Simulation summary

We ran DD-RSH-CAM on Zn on Hf's site in HfZrO4 (space group P-1) (an ordered alloy) (remark: this charge state isn't settled) and found that its nearest-neighbor Zn-O distance (charge state +1) is 2.00 Å, its displacement of Zn from the lattice site in charge state +1 is 0.55 Å, its nearest-neighbor Zn-O distance (charge state 0) is 2.00 Å, its displacement of Zn from the lattice site in charge state 0 is 0.20 Å, its nearest-neighbor Zn-O distance (charge state -2) is 2.01 Å and its displacement of Zn from the lattice site in charge state -2 is 0.14 Å.